DFT results

* tetragonal Hf$_2$Sn (I4/mcm): r2SCAN density of states within about 0.4 eV of the Fermi energy 0.399 states/eV per atom
* trigonal TaFeTe$_2$ (P3m1), 2D form, 1 layer: r2SCAN+D3(BJ) net spin moment 0.25 μB/atom
* InSnBi (I4mm), (100) surface, 3.6 Å film: r2SCAN E$_{vac}$ − E$_F$ 4.04 eV
* Mn$_2$ZnC, (11-20)-oriented slab, about 8 Å thick (on the ordered crystal's own axes), with Cu for the outermost Mn: PBEsol mean NN distance 2.030 Å, thickness between the outermost atoms 6.959 Å, distance from a substituent to the closest unsubstituted atom of the slab 1.946 Å
* monoclinic TaWS$_2$Se$_2$ (Cm), 2D form, 1 layer: optB88-vdW (remark: doubtful: it includes the strain energy of another functional's geometry) formation enthalpy -0.81 eV per atom
* Ta5Au (Cmmm): r2SCAN+SOC density of states within about 0.4 eV of the Fermi energy 0.878 states/eV per atom
* Ag2TcI6 (R-3), neutral Ag vacancy, 36-atom cell, from the pure elements: r2SCAN+rVV10 formation enthalpy 0.52 eV
* 2H-YCuO2 (P63/mmc), Li substituting for Cu, 1 in 8: r2SCAN+D3(BJ) calculated largest E$_g$ near the Fermi energy 2.869 eV, calculated gap between the highest occupied and lowest unoccupied levels 2.869 eV [measured: undoped YCuO2 (phase not stated): optical gap 3.5 eV]